{"compound": "As vacancy with added H near the Al₂O₃/As-terminated GaAs(001) interface", "system": "0.7 Å below the upper Al₂O₃/As-terminated GaAs(001) interface (interface 1), in the GaAs", "method": "HSE06", "remark": "one site in one model; shallow levels aren't counted; a stable charge may be missing; its depth differs with its charge", "equilibrium charge state with EF = E_VBM of GaAs [e]": 0.00, "stable charge state at the CBM of GaAs [e]": -1}